With DFT (PBE), we obtain for the (001) B1 AlN surface (d_slab = 8.1 Å) (remark: doubtful: it includes the strain energy of another functional's geometry) a surface formation energy of 1.23 J m⁻².

Calculations on a neutral aluminum vacancy (site 3 of 4) in rhombohedral ordered In0.5Al0.5P in R3m, #160 (48 atoms per supercell) with r2SCAN+D3(BJ)-ATM (remark: doubtful: the moment doesn't fit the electron count, so bands are partly filled on this k-mesh) yield a net spin magnetization integrated over the cell of 2.749 μB and a largest atomic spin magnetic moment of 0.332 μB.

Calculations on the (110) surface of MnFe2Si in Fm-3m (5.8 Å film) with DFT-LDA yield a D(E) averaged from about 0.2 eV below to about 0.2 eV above E_F of 1.147 states/eV per atom, a spin polarization P close to the Fermi level of 38.14 % and a largest atomic spin magnetic moment of 2.133 μB.

With DFT (PBEsol), we obtain for a (0001) film of NbSi2 (about 9 Å thick) an electron work function of 4.05 eV.

With DFT (PBE), we obtain for a neutral oxygen vacancy (next to 3 Al) in trigonal ordered AlIn0.5Ga0.5O3 in P-3m1, #164 (30 atoms per supercell) a mean radial shift ⟨Δr⟩ of the defect's first neighbours (negative if inward) of -0.040 Å and a maximum host-atom displacement of 0.063 Å.

Calculations on the (10-10) hexagonal CdS surface (d_slab = 14.3 Å) with DFT (PBEsol) yield a calculated VBM–CBM gap of 1.31 eV. As measured, bulk CdS (wurtzite, P63mc) has a band gap of 2.42 eV (at Γ).

With r2SCAN meta-GGA, we obtain for monoclinic HfSi in C2/c, #15 a D(E) averaged from about 0.4 eV below to about 0.4 eV above E_F of 0.289 states/eV per atom.

Calculations on rhombohedral ordered In0.5Ga0.5ScO3 in R3, #146 with DFT (PBEsol) yield an enthalpy of formation of -2.68 eV/atom.

With PBE0@PBE, we obtain for monoclinic ordered In0.5Al0.5GaO3 in Cm, #8 a calculated VBM–CBM gap of 4.48 eV.

With optB88-vdW, we obtain for a (001) slab of Si (thickness of about 10 Å, with substitution of the outermost Si by In) a calculated VBM–CBM gap of 0.00 eV.

Calculations on the (010) monoclinic GeSi2N4 surface in P21/m, #11 (d_slab = 5.9 Å) with DFT-LDA yield an ionization energy of 6.35 eV.

Calculations on the (010) orthorhombic NiPdFe surface in Imm2, #44 (d_slab = 8.8 Å) with DFT-LDA yield a magnetization M of 1.31 μ_B/atom.

With DFT (PBEsol), we obtain for a (010) slab of FeCo (t_film ≈ 8 Å, surface ∥ parent {110}_cubic, outermost Fe → Al) an electron work function of 4.77 eV.

Calculations on the (100) surface of CoNiSi4 in C2/m (12.3 Å film) with r2SCAN meta-GGA yield an electron work function of 5.01 eV.

Calculations on rhombohedral HfBaO2 in R3m, #160 with DFT-LDA yield a calculated VBM–CBM gap of 0.00 eV.

With DFT (PBE), we obtain for tetragonal HfTi2CN2 in I4/mmm, #139 a D(E) averaged from about 0.2 eV below to about 0.2 eV above E_F of 0.384 states/eV per atom, a Hill shear modulus of 184.2 GPa, a VRH Young's modulus of 446.0 GPa, a C11 of 471.2 GPa, a C12 of 156.7 GPa and a C13 of 117.5 GPa.